DFT results

| formula | system | functional | remark | result |
|---|---|---|---|---|
| Al substituting on the Si site at the (211) twin interface in C11b-type WSi2 | solute coverage of one atom per 0.85 nm² | r2SCAN meta-GGA | not checked against measurements | segregation energy from a substitutional site in bulk WSi2 (negative if bound) (most stable site) -0.57 eV |
| Cl substituting for W at the coincidence interface of tetragonal WSi2(110) with N-terminated TiN(111) | substituting for W 0.4 Å from the interface plane, one solute atom per 0.71 nm², matched at 4:9 surface cells, rotated by 0.2°, TiN strained by 1.2% and 0.4% | r2SCAN meta-GGA | not checked against measurements; an idealized interface, with no sites tried inside the TiN | segregation energy from a substitutional site in bulk WSi2 (negative if bound) -4.24 eV |